Simulation summary

ScMn₂Co₉ [R3̄m]
functional: r2SCAN meta-GGA
Sc-3d N(E_F) per eV per Sc atom: 0.66
Mn-3d N(E_F) per eV per Mn atom: 0.24
Co-3d N(E_F) per eV per Co atom: 0.85

YCuOS [Pmmn]
functional: HSE06 hybrid DFT
calculated energy band gap: 2.52 eV

sodium hyperoxide (NaO₂) [Pbca]
functional: r2SCAN meta-GGA
distance to the convex hull: 0.0 meV per atom
E_coh: 3.11 eV per atom
D_calc: 2.39 g/cm3
experiment: NaO2 (Fm-3m): density 2.21 g/cm³

Mg₉In₂Ga [P4/mmm]
functional: r2SCAN meta-GGA
reflectance at 450 nm: 82 %
reflectance at 550 nm: 80 %
reflectance at 633 nm: 84 %
reflectance at 650 nm: 84 %